According to r2SCAN+rVV10, C10H6Ag2N10O6 in C2/c has an avg. Bader charge (Ag) of 0.73 e, an avg. Bader charge (C) of 0.67 e, an avg. Bader charge (O) of -0.57 e, an avg. Bader charge (N) of -0.57 e and an avg. Bader charge (H) of 0.15 e.

According to r2SCAN, ScZrAl2 in P4/mmm has a CIE L* of 76, a CIELAB a* of -1, a CIELAB b* of 2 and a CIELAB chroma of 2.

At the r2SCAN+rVV10 level, AuPuI6 in P-1 shows an occupied I 5p band center relative to the valence band maximum of -2.09 eV.

According to r2SCAN, cubic perovskite SrZrO3 has a Vzz(Sr) of 0.00 ×10²¹ V/m², a Vzz(Zr) of 0.00 ×10²¹ V/m², a Vzz(O) of -2.34 ×10²¹ V/m², an EFG asymmetry parameter η at the O site of 0.00, an unsigned quadrupole coupling constant (QCC) of O of 1.45 MHz and a highest pure quadrupole resonance frequency of oxygen of 0.435 MHz.

At the r2SCAN level, Ba2CuGa7 in P4mm shows a real relative permittivity (n² − k²) at 633 nm of -3.4 and an imaginary relative permittivity (2nk) at 633 nm of 23.

According to r2SCAN, Sr2Ca8Mg in P4/mmm has a Sr 4d PDOS at EF (states/eV/Sr atom) of 1.17 and a Ca 3d PDOS at EF (states/eV/Ca atom) of 0.80.

At the r2SCAN level, La6IrSn2 in P-62m shows a formation energy per atom of -0.7 eV per atom.

According to r2SCAN, Ba3CaZn8 in P3m1 has a ρ × λ (worst axis) of 29.6 ×10⁻¹⁶ Ω m².

According to r2SCAN+rVV10, Ca6Ge2NS in P21/c has a site-projected magnetic moment of Ge of 0.18 Bohr magnetons.

At the r2SCAN+rVV10 level, Rb2TbErTe4 in P2/m shows an average Bader volume of Rb of 29.5 Å³, an average Bader volume of Tb of 18.5 Å³, an average Bader volume of Er of 17.2 Å³ and an average Bader volume of Te of 49.2 Å³.

According to r2SCAN, Ba2(PO4)I in P21/c has an electron occupation of the 5p subshell per iodine atom of 5.7 and an occupied I 5p band center relative to the valence band maximum of -0.59 eV.

According to r2SCAN, the 99Ru Mössbauer spectrum of La4Ru2In in P1 has a mean isomer shift δ with respect to metallic ruthenium of -0.03 mm/s.